DFT results

1. amorphous InGaZnO4 of low density (5.24 g/cm³), Zn atom (bonded to 4 O; 3.41 Å from the defect) at an O vacancy (charge +2; the missing O was bonded to 1 In, 1 Ga and 1 Zn; nearest metals In at 1.8 Å, Zn at 2.1 Å, Ga at 2.5 Å, Zn at 2.8 Å and Zn at 3.1 Å): LAK on r²SCAN geometries (remark: such values missed their lab check; a learned potential made the glass; includes a lasting rearrangement of the glass) zinc-67 quadrupolar coupling C_Q 41.8 MHz